Computed values

* Ti2N2O (Cc), (010) face, 10.2 Å thick film: DFT (PBEsol) ionisation energy 6.36 eV
* bismuth indate (Pnma), (100) face, 6.1 Å thick film: DFT (PBEsol) ionisation energy 5.74 eV
* B1 sodium fluoride, (001) face, 13.9 Å thick film: SCAN ionisation energy 7.23 eV
* ordered Ge0.5Si0.5O2 (Cmmm), (010) face, 6.1 Å thick film: DFT (PBE) ionisation energy 8.09 eV
* PbSnSTe (R3m), (11-20) surface, 6.6 Å film: HSE06@PBE ionisation energy 4.70 eV
* CuPt-ordered In0.5Ga0.5As, (11-20) face, 10.4 Å thick film: PBEsol+D3 ionisation energy 4.85 eV
* chromium(III) chloride, 2D sheet: DFT (PBE) ionisation energy 6.69 eV
* Al6As5P (Cm), (010) face, 6.0 Å thick film: DFT (r2SCAN) ionisation energy 5.70 eV